Simulation summary

r2SCAN+rVV10 run on H-terminated Ge(110) (one H per top Ge atom) with 0.7 HCl per nm² adsorbed, surface unit cell of 1.36 nm² (remark: a rebuilt layer, which a real surface needn't reach; from a provisional projection) finished: mean ICOHP of the intact Ge–Ge back bonds before modification, for surface Ge bonded to 1 Cl of the added atoms = -5.32 eV, post-modification mean ICOHP of surviving Ge-Ge back bonds at surface Ge bonded to 1 added Cl = -5.35 eV